- PdSiS3 in C2/m: HSE06 electronic permittivity 6.06, refractive index 2.46, birefringence 0.734, reflectance below the gap 0.178, electronic polarisability 15.5 Å³ per formula unit
- AgZrO(PO₄) in C2/c, no. 15: r2SCAN electronic permittivity 3.66, ionic permittivity 16.9, refractive index 1.91, birefringence 0.143, reflectance below the gap 0.098, electronic polarisability 11.9 Å³ per formula unit
- KPr(SO₄)₂ in P-1, no. 2: HSE06 electronic permittivity 2.66, refractive index 1.63, birefringence 0.073, reflectance below the gap 0.058, electronic polarisability 13.6 Å³ per formula unit
- pyrochlore Cd₂Sb₂O₇: HSE06 electronic permittivity 3.98, refractive index 2.00, birefringence 0.000, reflectance below the gap 0.110, electronic polarisability 16.2 Å³ per formula unit
- CrOF in Cmcm, no. 63: r2SCAN+U+rVV10 and HSE06 electronic permittivity 3.21, ionic permittivity 2.92, refractive index 1.79, birefringence 0.426, reflectance below the gap 0.080, electronic polarisability 3.82 Å³ per formula unit
- Sr2TbRuO6 in P21/c: HSE06 electronic permittivity 4.82, refractive index 2.19, birefringence 0.017, reflectance below the gap 0.140, electronic polarisability 18.4 Å³ per formula unit
- SrZnSn(PO4)2 in P-1: r2SCAN electronic permittivity 3.08, ionic permittivity 6.14, refractive index 1.76, birefringence 0.068, reflectance below the gap 0.075, electronic polarisability 18.3 Å³ per formula unit
- Hf₂Pt₂AlSb in I-42d, no. 122: HSE06 electronic permittivity 14.3, refractive index 3.78, birefringence 0.021, reflectance below the gap 0.338, electronic polarisability 23.9 Å³ per formula unit
- NbP₂S₆ in P1, no. 1: r2SCAN+rVV10 and HSE06 electronic permittivity 6.74, ionic permittivity 5.95, refractive index 2.60, birefringence 0.577, reflectance below the gap 0.197, electronic polarisability 31.4 Å³ per formula unit
- Zr5Ti7O24 in P2: HSE06 electronic permittivity 5.20, refractive index 2.28, birefringence 0.171, reflectance below the gap 0.152, electronic polarisability 54.9 Å³ per formula unit
- YBiMg₂O₆ in R3, no. 146: HSE06 electronic permittivity 3.94, refractive index 1.98, birefringence 0.049, reflectance below the gap 0.109, electronic polarisability 14.4 Å³ per formula unit
- ThSnI₆ in P-31c, no. 163: r2SCAN and r2SCAN+rVV10 electronic permittivity 5.64, ionic permittivity 12.7, refractive index 2.38, birefringence 0.049, reflectance below the gap 0.166, electronic polarisability 50.4 Å³ per formula unit
- double perovskite Sr₂InSbO₆: HSE06 electronic permittivity 3.77, refractive index 1.94, birefringence 0.007, reflectance below the gap 0.102, electronic polarisability 15.3 Å³ per formula unit
- YWN₃ in Cmcm, no. 63: r2SCAN electronic permittivity 7.41, ionic permittivity 10.3, refractive index 2.72, birefringence 0.374, reflectance below the gap 0.214, electronic polarisability 11.1 Å³ per formula unit
- β-CrPO₄: HSE06 electronic permittivity 3.50, refractive index 1.87, birefringence 0.053, reflectance below the gap 0.092, electronic polarisability 6.74 Å³ per formula unit
- Y2ZnO4 in C2/m: HSE06 electronic permittivity 3.57, refractive index 1.89, birefringence 0.059, reflectance below the gap 0.095, electronic polarisability 10.8 Å³ per formula unit